Simulation summary

Si(NCO) + Cl⁻ channel of DEA to gaseous SiCl(NCO)
functional: CCSD(T)//ωB97X-D3(BJ)
remark: not checked against measurements
thermochemical threshold energy at 0 K: 0.89 eV

gas-phase ion-pair dissociation e⁻ + WCl4 → WCl3⁺ + Cl⁻ + e⁻
functional: CCSD(T)//ωB97X-D3(BJ)
remark: not checked against measurements; a ground state's spin is unsure
thermochemical threshold energy at 0 K: 8.47 eV

gas-phase dissociative electron attachment e⁻ + 4-CF3C6H4NH2 → C7H6F2N (SMILES Nc1ccc([C](F)F)cc1) + F⁻, parent molecule: 4-(trifluoromethyl)aniline
functional: ωB97M-V//ωB97X-D3(BJ)
remark: not checked against measurements
thermochemical threshold energy at 0 K: 1.82 eV

dissociative electron ionisation of an isolated SbH2 molecule giving neutral SbH, H⁺ and 2 outgoing electrons
functional: PBE0-D3(BJ)//ωB97X-D3(BJ)
remark: not checked against measurements
thermochemical threshold energy at 0 K: 16.20 eV

the gas-phase dissociative electron attachment e⁻ + HfF2(NMe2) → HfF(NMe2)⁻ + F
functional: ωB97M-V//ωB97X-D3(BJ)
remark: not checked against measurements
thermochemical threshold energy at 0 K: 6.37 eV

gas-phase dissociative ionization e⁻ + YH(OEt)2 → Y(OEt)2 + H⁺ + 2 e⁻
functional: r²SCAN-D4//ωB97X-D3(BJ)
remark: not checked against measurements
thermochemical threshold energy at 0 K: 16.39 eV

reaction MgF(g) + e⁻ → Mg⁺(g) + F⁻(g) + e⁻
functional: r²SCAN-D4//ωB97X-D3(BJ)
remark: not checked against measurements
thermochemical threshold energy at 0 K: 8.80 eV

gas-phase ion-pair dissociation e⁻ + RuClBr → RuBr⁺ + Cl⁻ + e⁻
functional: B2GP-PLYP-D3(BJ)//ωB97X-D3(BJ)
remark: not checked against measurements
thermochemical threshold energy at 0 K: 8.40 eV

the gas-phase dissociative ionization e⁻ + GeCl3(O2CH) → GeCl3⁺ + O2CH + 2 e⁻
functional: PBE0-D3(BJ)//ωB97X-D3(BJ)
remark: not checked against measurements
thermochemical threshold energy at 0 K: 12.10 eV

NbF2 + Cl⁻ channel of DEA to gaseous NbF2Cl
functional: CCSD(T)//ωB97X-D3(BJ)
remark: not checked against measurements
thermochemical threshold energy at 0 K: 0.81 eV

the gas-phase ion-pair formation e⁻ + LaMe3 → LaMe2⁺ + CH3⁻ + e⁻
functional: ωB97M-V//ωB97X-D3(BJ)
remark: not checked against measurements
thermochemical threshold energy at 0 K: 7.87 eV

gas-phase dissociative ionization e⁻ + GeMe(OMe) → GeMe⁺ + OCH3 + 2 e⁻
functional: PBE0-D3(BJ)//ωB97X-D3(BJ)
remark: not checked against measurements
thermochemical threshold energy at 0 K: 10.70 eV

gas-phase dissociative ionization e⁻ + SiH2(SMe2) → SiH2⁺ + Me2S + 2 e⁻
functional: r²SCAN-D4//ωB97X-D3(BJ)
remark: not checked against measurements
thermochemical threshold energy at 0 K: 10.22 eV

gas-phase dissociative ionization e⁻ + TeMe2 → TeMe⁺ + CH3 + 2 e⁻
functional: B2GP-PLYP-D3(BJ)//ωB97X-D3(BJ)
remark: not checked against measurements
thermochemical threshold energy at 0 K: 10.44 eV

gas-phase dissociative electron attachment e⁻ + SnMe2(OMe)2 → SnMe2(OMe) + OCH3⁻
functional: r²SCAN-D4//ωB97X-D3(BJ)
remark: not checked against measurements
thermochemical threshold energy at 0 K: 1.79 eV

the gas-phase ion-pair formation e⁻ + Al(tBu)3 → Al(tBu)2⁻ + tBu⁺ + e⁻
functional: r²SCAN-D4//ωB97X-D3(BJ)
remark: not checked against measurements
thermochemical threshold energy at 0 K: 8.25 eV